Computed values

Crystal & Symmetry & Method & Bulk modulus [GPa] \\
\hline
TaRh2B4 & Immm, #71 & PET-OMat-S (machine-learned potential) & 290 \\
HgBiOSe & C2, #5 & DFT-PBEsol & 35 \\
TiPtZnIn & F-43m, #216 & DFT-PBEsol & 148 \\
RbKCa2P2 & P4mm, #99 & DFT-PBEsol & 26 \\
ScZr2Al & I-4m2 & PET-OMAD-S (machine-learned potential) & 82 \\
AlGa2AsO7 & Cm & SevenNet-0 (machine-learned potential) & 143 \\
Ag2HgGeS3Te & Cm, #8 & DFT-PBEsol & 48 \\
Ta4Nb3 & R-3m, #166 & PET-OMAD-S (machine-learned potential) & 162 \\